{"formula": "Cs2ReClF5", "sg": "I4mm", "xc": "r2SCAN", "mean spins with what they induce (Re) [μB]": 3}
{"formula": "tetragonal Fe2Sr2OS2F2", "sg": "I4/mmm, No. 139", "xc": "r2SCAN", "mean spins with what they induce (Fe) [μB]": 4}